Simulation summary

HgSbTeI (space group No. 8), (010) surface plane, film 4.2 angstroms in thickness by HSE -> E_vac − E_VBM 5.53 eV
SnGe2Se2Te (space group Cmc21), (110) surface, 11.4 Å film by HSE -> E_vac − E_VBM 4.70 eV
BeGeN2 (space group Pna21), (010) surface, 14.8 Å film by HSE -> E_vac − E_VBM 6.83 eV
Ga3AlN4 (space group R3m), (11-20) surface, 7.9 Å film by DFT-LDA -> E_vac − E_VBM 5.91 eV